Calculated properties

Formula & System & Method & Remark & Result \\
\hline
amorphous organosilicate dielectric (SiCOH) averaging 0.67 methyl groups per silicon atom (simulated as Si₂₇C₁₈O₄₅H₅₄) & one H2 molecule, passing through one cell's bottleneck ring (13 Si, 13 O), centered 1.39 Å from the nearest glass atom before insertion, nearest contact H···H = 2.20 Å & r2SCAN on r2SCAN+rVV10 geometries & not checked against measurements; the glass is a bond-switching model & activation energy for permeation, from the gas phase to the top of the easiest path through the glass 0.25 eV; activation energy for diffusion, from the most stable site to the top of the easiest path through the glass 0.32 eV \\
SiO₂ (amorphous, densified) & one Ne atom, at one supercell's bottleneck, ringed by 8 Si and 8 O atoms and centred 1.85 Å from the nearest atom of the empty host, with a closest Ne–O contact of 2.28 Å & r2SCAN+rVV10 & not checked against measurements; the glass is a bond-switching model & activation energy for permeation, from the gas phase to the top of the easiest path through the glass 0.82 eV; activation energy for diffusion, from the most stable site to the top of the easiest path through the glass 0.99 eV; ZPE correction to the activation energy of permeation 0.03 eV \\